DFT results

[r²SCAN] Hf at the Cu Σ3 (111)[1-10] symmetric tilt GB (fcc), 1 solute atom per 0.66 nm² (remark: only its sign was checked against measurements): Rice-Wang change in the work of separation per solute atom (negative if embrittling) (solute at its most stable site on either fracture surface) = -0.16 eV, change in the work of separation per area (solute at its most stable site on either fracture surface) = -0.04 J/m²